Simulation summary

At the DFT (PBEsol) level, Fe₅As in No. 65 shows a volume of 11.2 Å³/atom.
At the PET-MAD-S 1.6 (machine-learned potential) level, YCu₂Al in No. 166 shows a volume of 17.5 Å³/atom.